DFT results

1. Ba3SrO4 (Pm-3m), +1.5% shear strain between [110] and [001]: r²SCAN mean distance to the nearest neighbour 2.731 Å, shortest distance from Sr to its first shell of neighbours 2.731 Å, longest distance from Sr to its first shell of neighbours 2.731 Å
2. Mn2DyGeSi (I4mm), fixed LaMn2GeSi cell: SevenNet-0 (machine-learned potential) lowest optical phonon at the zone centre (negative if imaginary) 88.13 cm⁻¹
3. Mg3Rh4Al (P4/mmm): GGA-PBEsol elastic constant C33 208.6 GPa, elastic constant C44 89.37 GPa, Poisson's ratio (Hill average) 0.272, longitudinal speed of sound in a polycrystal 5.743 km/s, transverse speed of sound in a polycrystal 3.214 km/s, elastic Debye temperature 439.7 K
4. NiSi2 (Fm-3m), +2.4% biaxial strain in the (111) plane: r²SCAN (remark: without LO-TO splitting) top optical phonon 334 cm-1